Q: What does DFT (r2SCAN) give for Pt2IrSc4 (R-3m)?
A: The ρ is 9.43 g/cm³, the energy relative to the most stable decomposition products is -17 meV atom⁻¹, the atomization energy per atom is 6.09 eV atom⁻¹ and the electronic DOS g(EF) is 0.37 per eV per atom.